DFT results

## alpha-Mg2C3
r2SCAN results
volume per atom: 12.5 A^3/atom

## ordered Sc0.5Ga0.5N in Pmc2_1
G0W0 with the Wannier-Mott model (from r2SCAN) results
remark: with the binding by the Wannier-Mott model
theoretical optical band gap (G0W0-BSE): 3.63 eV
lowest direct exciton energy (G0W0+BSE): 3.66 eV

## Rb2Mg2Te3 in Pnma
r2SCAN+rVV10 results
shear modulus: 13 GPa
Young's modulus (Y): 33 GPa

## Al2GeTe in I-42d
derived from AMSET without the carriers' screening of phonons (r2SCAN's bands fitted to HSE06's, with spin-orbit coupling), and from the phonons' Boltzmann equation (r2SCAN+rVV10) results
maximum n-type thermoelectric figure of merit at 600 K (κL scaled from 300 K): 0.158

## KTbPdO3 in C2/m
HSE06 results
static relative permittivity: 13.1

## Mg3Nb6O11 in P-3m1
r2SCAN results
theoretical Kane energy at the minimum direct band gap: 0.04 eV

## ZnAlSbSe in R3m
HSE06+D3 results
theoretical smallest direct gap: 1.02 eV
theoretical energy gap including spin-orbit interaction: 0.80 eV
theoretical density: 4.82 g/cc
energy above the convex hull of competing phases: 30 meV atom⁻¹

## Cu2TeBr in I-42d
r2SCAN results
volume per atom: 24.3 A^3/atom

## Sc6Ni2Al in Immm
r2SCAN results
r2SCAN electron-phonon resistivity at 300 K in the lowest-resistivity direction: 148.01 uOhm cm
ratio of the largest to the smallest principal resistivity calculated with r2SCAN: 2.60
electron-phonon resistivity at 77 K in the Ziman approximation: 39.74 uOhm cm
phonon-limited temperature coefficient of resistivity α (r2SCAN, 300 K): 0.358 % per K
τ_Drude (300 K, r2SCAN): 9.1 fs
r2SCAN plasma frequency: 1.51 eV

## Sc2Zr3N4 in P-3m1, wavelength: 633, thickness: 10
PBEsol results
⟨σ_abs⟩/V over the 400–700 nm band for a small sphere in H₂O: 24.5 μm² per μm³
⟨σ_abs⟩/V over the 700–1350 nm band for a small sphere in H₂O: 7.9 μm² per μm³
avg. imaginary dielectric constant from band-to-band transitions (800–2500 nm): 47.1

## Nb2Ru3Cd in P4/mmm
r2SCAN results
magnetic moment: 0.00 μB per atom

## CaPbZr2O6 in Pmc2_1
r2SCAN results
shear modulus: 75 GPa
Young's modulus (Y): 186 GPa